GGA-PBEsol run on low-cristobalite SiO2(101) (single-silanol coverage: 4.9 nm⁻²), band of the Si-O stretch of OH bonded to Si (mixed with the motion of the slab's own bonds; the higher in wavenumber of 2 such; 2 modes per cell) at the reacting site after the step O-SiMe3* + AlMe3 → O-AlMe2* + SiMe4 (earlier: SiMe3(NMe2) binds at O-H and loses NMe2 as HNMe2), cell covering 1.6 square nanometres (remark: the product may have lower forms) finished: mean bond distance of the stretching bonds = 1.627 Å